bare Mo(110), Cl atom (bonded to 3 Mo of the surface; one of 4 alike) of reacted MoCl5 (split into ClMo (on Mo) and 4 × Cl (on Mo)), coverage 0.89 per nm² by r²SCAN+rVV10 (remark: other products may be lower) => shortest adsorbate–surface Cl–Mo distance 2.47 angstrom, longest adsorbate–surface Cl–Mo bond 2.59 angstrom, height relative to the topmost heavy atom of the surface before adsorption 2.0 angstrom
theta-phase CuAl2, (101)[010] symmetric tilt GB, Co on Cu site, one solute atom per 0.92 nm² by r2SCAN meta-GGA (remark: not checked against measurements; a lower structure of the clean boundary exists) => Rice-Wang change in work of separation per solute atom, solute at its most stable site on either fracture surface (negative if embrittling) 0.23 eV, ΔW_sep per unit area with the solute on its preferred fracture surface, at the most stable site 0.04 J m-2, free surface segregation energy E_seg (bulk CuAl2 substitutional reference, solute in its lowest-energy site on either fracture surface, exothermic negative) 0.03 eV
gallium-doped Hf0.5Zr0.5O2 in the polar Pca2_1 phase, Ga on 12.5% of cation sites with compensating V_O on 3.12% of O sites, stress-free, one quasi-random Hf14Zr14Ga4O62 cell by DFT (PBEsol) => mean static dielectric constant at fixed strain 25.6, ε11^S (static, a = long axis) 21.0, ε22(0), electronic plus ionic, at fixed strain 26.2, clamped static relative permittivity along the polar axis c 29.7
p(2×2) asymmetric-dimer reconstruction of clean Si(100), C atom (in CH3; bonded to 3 H, and to Si of the surface) of reacted Pt(MeCp)Me3 (split into C8H13Pt (on Si) and CH3 (on Si)), coverage 0.85 per nm² by HSE06 ΔSCF on r²SCAN+rVV10 geometries (remark: not checked against measurements; other products may be lower) => core-level C 1s binding-energy shift (relative to C bonded to 3 H and Pt in gaseous Pt(MeCp)Me3) -0.24 eV
SrTiO3 crystallized in a perovskite lattice, (001) film at +1% biaxial strain, space group Ima2, pseudocubic axes a ≤ b by DFT-LDA (remark: not checked against measurements; its symmetry isn't settled; omits the quantum motion that keeps real SrTiO3 non-polar) => average Ti polar off-centering along a 0.065 angstrom, mean Ti polar displacement ⟨ub⟩ 0.066 angstrom, average polar shift of Ti in the c direction 0.000 angstrom
alpha-quartz SiO2 in P3_221, pair made of B incorporated on the Si sublattice and N incorporated on the O sublattice (B(Si)–N(O)), charge +1, C1 symmetry, local vibrational mode: the 3rd highest of 3, shared by the defect's N and B, in a phonon gap by RPBE at r²SCAN's lattice (remark: its lab check passed, but had no case like this) => vibrational frequency in the harmonic approximation 977 1/cm
the reaction MoNCl2* → MoCl2* + N* on Mo/N-terminated β-Mo2N(001) by harmonic transition-state theory on r²SCAN+rVV10//rev-vdW-DF2 (remark: the same calculation in rev-vdW-DF2 missed its lab check on barriers; the saddle has no imaginary mode on a rigid slab; an earlier saddle may be higher) => lg(k_fwd/s⁻¹) at 200 °C -0.5, lg(k_fwd/s⁻¹) at 300 °C 1.9, lg(k_fwd/s⁻¹) at 400 °C 3.6, log10 of the reverse rate coefficient in s⁻¹ per surface site at 300 °C, for unit coverages of the reacting species 1.5
aqueous C6H21N4³⁺, singlet, protonated at amine N ×3; ligand, in any protonation state: triethylenetetramine by B3LYP-D4/C-PCM with 12 explicit outer waters => mean number of solute–H···OH₂ hydrogen bonds to the outer waters 6.3, avg. no. of H-bonds accepted from outer H₂O 0.0